corundum (aluminum oxide), Y–Zr complex (YAl–ZrAl), charge 0, spin 1/2, about C3 symmetry, nucleus: Al with 6 O at 1.82 to 1.99 Å, 2.91 Å from the atom with the most spin, mean of 3 alike
functional: HSE06 hybrid DFT
remark: the isotropic part lacks core polarization
²⁷Al principal hyperfine constant A_ii (smallest in magnitude): 4.73 MHz
principal ²⁷Al hyperfine coupling of second-largest magnitude: 4.90 MHz
largest-magnitude principal value of the ²⁷Al hyperfine tensor: 6.28 MHz

wurtzite aluminum nitride (P6_3mc, hexagonal), Al-site Mn (MnAl), charge 0, spin 2, about C3v symmetry, nucleus: Al with 4 N at 1.88 to 1.91 Å, 3.09 Å from the atom with the most spin, mean of 3 alike
functional: HSE06 hybrid DFT
remark: the isotropic part lacks core polarization
²⁷Al principal hyperfine constant A_ii (smallest in magnitude): 4.52 MHz
principal ²⁷Al hyperfine coupling of second-largest magnitude: 4.72 MHz
largest-magnitude principal value of the ²⁷Al hyperfine tensor: 6.96 MHz